DFT results

formula & symmetry & system & theory & remark & result \\
\hline
half-Heusler HfPtGe & F-43m & +3.6% uniaxial strain along [001] & r2SCAN meta-GGA & - & lowest q = 0 optical phonon frequency ν_opt (minus sign if imaginary) 157.8 cm⁻¹; average κL at 300 K 16.27 W m-1 K-1; phonon thermal conductivity perpendicular to the c-axis at 300 K 16.51 W m-1 K-1; κph ∥ c at 300 K 15.79 W m-1 K-1; direction-averaged lattice contribution to the thermal conductivity at 300 K with every element isotopically pure 16.81 W m-1 K-1 \\
In2SnSe5 (indium tin selenide) & P1 & - & HSE06 hybrid DFT & - & theoretical minimum direct band gap 1.817 eV \\
ZrMoGe4 (zirconium molybdenum germanide) & Cmmm & - & HISS & - & DOS within ~0.2 eV of EF 0.296 states/eV per atom \\
NaPt2Se3 (sodium platinum selenide) & R-3m & - & PET-OMat-S (machine-learned potential) & - & stiffness matrix element C44 4.75 GPa; Poisson's ratio (Hill) 0.313; longitudinal sound velocity vl (polycrystalline) 2.397 km s⁻¹; vt (polycrystal) 1.251 km s⁻¹; θD from elastic constants 144.9 K \\
ZnBiO2I & I4mm & - & r2SCAN meta-GGA & without LO-TO splitting & highest-frequency Γ mode without LO–TO splitting 490 cm⁻¹ \\
ordered Zn0.5Cd0.5O & P-6m2 & - & r²SCAN+rVV10 & doubtful: it includes the strain energy of another functional's geometry & CdO–ZnO mixing energy (P63/mmc endmembers as reference) 134.2 meV/atom \\
K2TlCl3 & Immm & - & r2SCAN meta-GGA & without LO-TO splitting & highest-frequency Γ mode without LO–TO splitting 145 cm⁻¹ \\
LiAgGa2Te4 (lithium silver gallium telluride) & I-4 & - & vdW-DF3-opt1 & - & atomic volume 29.8 Å^3/atom \\
LuScZnIn intermetallic & I4/mmm & (110) biaxial strain, ε = -3% & PET-MAD-S 1.6 (machine-learned potential) & - & energy relative to the unstrained structure 10.33 meV/atom; half-trace of the in-plane stress tensor (compression negative) -2.403 GPa \\
FLaTe & P4/nmm & - & DFT (PBEsol) & - & lowest q = 0 optical phonon frequency ν_opt (minus sign if imaginary) 72.30 cm⁻¹; average κL at 300 K 2.848 W m-1 K-1; phonon thermal conductivity perpendicular to the c-axis at 300 K 3.190 W m-1 K-1; κph ∥ c at 300 K 2.165 W m-1 K-1; direction-averaged lattice contribution to the thermal conductivity at 300 K with every element isotopically pure 2.874 W m-1 K-1 \\
NbS2Se2Sn & P-6m2 & pressure: 1 GPa & r²SCAN+D3(BJ) & - & lattice constant a 3.511 angstrom; c 12.12 angstrom; D_calc 5.566 g/cm3; nearest-neighbor distance averaged over all atoms 2.600 angstrom; shortest Se–neighbor distance in the first coordination shell 2.683 angstrom; maximum distance from Se to its first-shell neighbors 2.683 angstrom \\
Cl5K2STa & I4mm & at the lattice parameters of Rb2TaSCl5 & DFT (PBEsol) & - & lowest q = 0 optical phonon frequency ν_opt (minus sign if imaginary) -40.49 cm⁻¹; average electronic part of the relative permittivity 3.318; isotropically averaged refractive index n(λ → ∞) 1.822; extraordinary minus ordinary refractive index 0.072 \\
Cd3Se2Te & P3m1 & - & sX-LDA & - & theoretical minimum direct band gap 0.724 eV \\
BaCuP (barium copper phosphide) & I41md & - & PET-OMat-S (machine-learned potential) & - & lowest q = 0 optical phonon frequency ν_opt (minus sign if imaginary) 64.73 cm⁻¹ \\
Zr3ScAu4 intermetallic & I4mm & - & MACE-MPA-0 (machine-learned potential) & - & atomic volume 19.9 Å^3/atom \\
CuCdInS3 (copper cadmium indium sulfide) & Cm & - & r2SCAN meta-GGA & - & heat of formation -0.70 eV/atom \\